Simulation summary

HSE gives brownmillerite Al₂Ca₂O₅ a theoretical largest eigenvalue gap in the neighborhood of the Fermi level of 5.339 eV and a theoretical energy gap between occupied and unoccupied states of 5.339 eV.

GGA-PBEsol gives the (001) surface of Sc-Ir-Al compound ScIrAl₂ in #63 (10.5 Å film) an E_surf of 1.75 J m⁻².